First-principles data

rhombohedral Bi2Te3 (space group R-3m, no. 166), V_{Te} (q = 0) (6-fold site), (0001) biaxial strain ε = -2.25%, 35-atom cell, Bi-rich limit by LAK (remark: doubtful: it includes the strain energy of another functional's geometry) => formation energy E_f 0.80 eV
rhombohedral PbCdTe2 (space group R-3m, no. 166), V_{Cd} (q = 0), 28-atom cell, chemical potentials of the pure elements by DFT (PBEsol) => formation energy E_f 1.28 eV
Li2TaNbO6 (space group Amm2), neutral Nb-on-Li antisite, 30-atom cell, from the pure elements by DFT-LDA (remark: doubtful: it includes the strain energy of another functional's geometry) => formation energy E_f 3.00 eV
tetragonal Hf3ZrO8 (space group I-42m, no. 121), V_{O} (q = 0) (10-fold site), 24-atom cell, chemical potentials of the pure elements by AM05 (remark: doubtful: it includes the strain energy of another functional's geometry) => formation energy E_f 6.08 eV
tetragonal CoNiSi4 (space group P4/mmm, no. 123), V_{Co} (q = 0), 24-atom cell, chemical potentials of the pure elements by DFT (PBEsol) => formation energy E_f 3.25 eV
InGaS2, neutral In vacancy in a sheet, 36-atom cell, from the pure elements by r2SCAN meta-GGA => formation energy E_f 3.12 eV
EuCoPdAl9 (space group P-6m2), neutral Co-on-Al antisite (10-fold site), 24-atom cell, from the pure elements by DFT (PBEsol) => formation energy E_f 0.13 eV
tetragonal SrSnP (space group P4/nmm, no. 129), V_{P} (q = 0), 24-atom cell, chemical potentials of the pure elements by PET-OMat-S (machine-learned potential) => formation energy E_f 1.02 eV
rhombohedral HfTi3N4 (space group R-3m, no. 166), V_{Ti} (q = 0) (site 1 of 2), 32-atom cell, chemical potentials of the pure elements by DFT-LDA (remark: doubtful: it includes the strain energy of another functional's geometry) => formation energy E_f 4.29 eV
trigonal HfZrCN (space group P3m1, no. 156), V_{Hf} (q = 0), 36-atom cell, chemical potentials of the pure elements by DFT-LDA => formation energy E_f 7.03 eV
trigonal Ga3PAs2 (space group P3m1, no. 156), V_{Ga} (q = 0) (site 6 of 6), 36-atom cell, chemical potentials of the pure elements by MS2 (remark: doubtful: it includes the strain energy of another functional's geometry) => formation energy E_f 3.80 eV
rhombohedral CdMg4SeTe4 (space group R-3m, no. 166), Li_{i} (q = 0), 30-atom cell, chemical potentials of the pure elements by PET-MAD-S 1.6 (machine-learned potential) => formation energy E_f -0.74 eV
cubic CaPd3O4 (space group Pm-3n, no. 223), V_{O} (q = 0), 32-atom cell, chemical potentials of the pure elements by r2SCAN meta-GGA => formation energy E_f 3.41 eV
rhombohedral CdSiH6 (space group R-3, no. 148), V_{Cd} (q = 0), 32-atom cell, chemical potentials of the pure elements by PET-OMAD-S (machine-learned potential) (remark: doubtful: it relaxed to a cell whose proportions differ from the given one's by over 8%) => formation energy E_f 1.93 eV
Ge2SbAsTe5 (space group P3m1), neutral Sb interstitial, 36-atom cell, from the pure elements by r2SCAN+rVV10 (remark: doubtful: it includes the strain energy of another functional's geometry) => formation energy E_f 1.36 eV
tetragonal ZrTi4N5 (space group I4/m, no. 87), V_{Ti} (q = 0), 30-atom cell, chemical potentials of the pure elements by DFT (PBEsol) => formation energy E_f 3.29 eV
tetragonal PbSbO2Br (space group I4mm, no. 107), Pb_{Sb} (q = 0), 25-atom cell, chemical potentials of the pure elements by DFT-LDA (remark: doubtful: it includes the strain energy of another functional's geometry) => formation energy E_f 0.27 eV
rhombohedral Zr3CN (space group R32, no. 155), O_{i} (q = 0), 30-atom cell, chemical potentials of the pure elements by DFT (PBE) (remark: doubtful: it includes the strain energy of another functional's geometry) => formation energy E_f -5.47 eV
rhombohedral AlTaCSi (space group R3m, no. 160), V_{Ta} (q = 0), 28-atom cell, chemical potentials of the pure elements by r2SCAN meta-GGA => formation energy E_f 3.06 eV
orthorhombic NbTaTi2Si4 (space group Pmmm, no. 47), V_{Ti} (q = 0) (next to 8 Si and 4 Ta), 32-atom cell, chemical potentials of the pure elements by DFT (PBEsol) => formation energy E_f 2.28 eV
calcite-type GaBO3, V_{O} (q = 0), 40-atom cell, chemical potentials of the pure elements by LAK (remark: doubtful: it includes the strain energy of another functional's geometry) => formation energy E_f 6.53 eV
tetragonal Hf4TaC5 (space group I4/m, no. 87), Ta_{Hf} (q = 0), 30-atom cell, chemical potentials of the pure elements by MACE-MPA-0 (machine-learned potential) => formation energy E_f 0.60 eV
monoclinic Cd5S3Se2 (space group Cm, no. 8), V_{Cd} (q = 0) (site 1 of 5), 30-atom cell, chemical potentials of the pure elements by DFT (PBE) (remark: doubtful) => formation energy E_f 3.78 eV
Ge2SSe, S_{Ge} (q = 0) (next to 1 S and 2 Se) in a sheet, 32-atom cell, chemical potentials of the pure elements by PET-OMat-S (machine-learned potential) (remark: doubtful: it relaxed to a cell whose proportions differ from the given one's by over 8%) => formation energy E_f 1.63 eV
trigonal InGa3Se4 (space group P3m1, no. 156), V_{Ga} (q = 0) (site 1 of 3), 32-atom cell, chemical potentials of the pure elements by PBE+D3 (remark: doubtful: it includes the strain energy of another functional's geometry) => formation energy E_f 2.48 eV
tetragonal LaAu2Si2 (space group I4/mmm, no. 139), Si_{Au} (q = 0), 25-atom cell, chemical potentials of the pure elements by DFT (PBE) => formation energy E_f 1.50 eV
rhombohedral LiBiO3 (space group R-3, no. 148), Li_{i} (q = 0), 40-atom cell, chemical potentials of the pure elements by AM05 (remark: doubtful: it includes the strain energy of another functional's geometry) => formation energy E_f -2.48 eV
trigonal PtCuAl3 (space group P-3m1, no. 164), Pt_{i} (q = 0), 30-atom cell, chemical potentials of the pure elements by SevenNet-0 (machine-learned potential) => formation energy E_f -1.60 eV
triclinic Sb2SeTe2 (space group P1, no. 1), V_{Se} (q = 0) (6-fold site), 30-atom cell, chemical potentials of the pure elements by rev-vdW-DF2 (remark: doubtful: it includes the strain energy of another functional's geometry) => formation energy E_f 1.61 eV
MnFeNi (space group I4mm), neutral Mn vacancy, 54-atom cell, from the pure elements by r2SCAN meta-GGA (remark: doubtful: it includes the strain energy of another functional's geometry) => formation energy E_f 0.98 eV
beta-Ta2N, V_{N} (q = 0) (site 1 of 2), Ta-rich environment, 27 atoms per supercell by DFT (PBEsol) => formation energy E_f 0.36 eV
CuAu-ordered InGaSb2 (space group P-4m2), neutral In vacancy, 32-atom cell, from the pure elements by DFT (PBEsol) (remark: doubtful) => formation energy E_f 1.52 eV